Crystal	Symmetry	System	Functional	Remark	Mean electron mass [electron masses]	expt.
Sn₂SiGe₃N₈	Cm	-	GLLB-SC	-	0.19	-
Y₄MgZnSe₈	F4̄3m	pressurized to 2 GPa	PBE	-	0.23	-
HfTiO₄	Pc	+1% (001) biaxial strain	PBE	-	2.38	-
ScGa₂AlO₆	R3	+3.6% [112̄0]/[11̄00] shear strain	revPBE	-	0.37	-
Hf2ZrTiO8	Cmm2	-1% uniaxial strain along [100]	PBE	doubtful	1.52	-
GaB₂AsSb₂	Imm2	-	r2SCAN	-	0.31	-
SiO2	P6322	+1.5% biaxial strain in the (11-20) plane, other dimensions held	PBE+D3	-	0.56	SiO2 (amorphous): electron mass 0.5 m_e (film, tunnelling effective mass, thermally grown thin oxide, Fowler-Nordheim tunnelling)
MgZnSe2	P3m1	-	LDA	-	0.12	-
Cs₅RbBr₆	P2/m	-	AM05	-	0.33	-
MgCdZn2S4	Amm2	+2.4% biaxial strain in the (010) plane	r2SCAN	-	0.20	-
Mg₂TiGeO₆	R3	+2.4% (0001) biaxial strain	RPBE	-	1.20	-
Zr₂GeO₆	P3̄m1	-	PW91+U	-	1.13	-
InBNP	P6̄m2	-	mBJ	-	0.36	-
W₂Mo₂S₃Se₅	Cm	+1% (100) biaxial strain	GFN1-xTB (tight binding)	-	0.75	-
Mo₂SSe₃	P6̄m2	-	PBEsol	-	0.67	-
W₄S₃Se₄Te	Cm	-1.6% strain applied along the [010] axis	r2SCAN+D3(BJ)	doubtful	0.51	-
Mg₂SnSiN₄	C2	-	PBE	-	0.25	-
W₂Se₃S	Cm	+3% (100) biaxial strain	GFN1-xTB (tight binding)	doubtful	0.62	-
defect chalcopyrite HgGa₂Se₄	-	-0.75% strain applied along the [001] axis	MS2	-	0.14	-
LaAlNb₂O₈	Cm	-	r2SCAN	-	1.27	-
Cd₃BeS₃Se	P3m1	-	PBEsol	doubtful	0.14	-
Ba2ZrSnO6	P4/mmm	-	r2SCAN	-	0.40	-
Ba2SnTiO6	Fm-3m	-3% uniaxial strain along [110]	PBE	doubtful	0.50	-
Zn₂SeTe	P3m1	-	LDA	doubtful: the gap is so narrow that the bands may be inverted	0.06	-
CdZnSeTe	Pm	+2% (001) biaxial strain	PBE	-	0.06	-
Cd₅S₃Se₂	R3m	-	PBEsol	-	0.08	-
Zn₂SSe	P3m1	-	PBE+D3(BJ)	-	0.15	-
CdCl₂	R3̄m	+1% (0001) biaxial strain	PBE+D3	-	0.38	-
MgZn3O4	I-42m	-	r2SCAN	-	0.25	-
anatase (TiO₂)	-	+1.6% (100) biaxial strain	PBE	-	0.63	unstrained TiO2 (anatase, I41/amd): electron mass 1 m_e (single crystal)
Cd₄P₆ICl	C2	-	r2SCAN	-	0.33	-
MgCd2ZnO4	P3m1	-	PBE	doubtful: the gap is so narrow that the bands may be inverted	0.10	-